Simulation summary

At the DFT-PBE level, ordered Cd₀.₂Zn₀.₈Se in I4̄m2 (under uniaxial strain of -3% in the [001] direction) shows an energy relative to the unstrained cell of 2.895 meV/atom and a uniaxial stress, positive in tension of -1.182 GPa.
At the MACE-MPA-0 (machine-learned potential) level, WNb₄Si in P4/mcc (remark: without LO-TO splitting) shows a highest zone-center phonon of 293 cm-1.
According to GFN1-xTB (tight binding), wurtzite BAs in P6₃mc has a calculated smallest direct gap of 2.582 eV. When BAs (F-43m) is measured, the smallest direct gap is 4.12 eV (298 K, ellipsometry).
According to DFT (LDA), ScTlF₄ in P4/mmm (remark: without LO-TO splitting) has a highest zone-center phonon of 560 cm-1.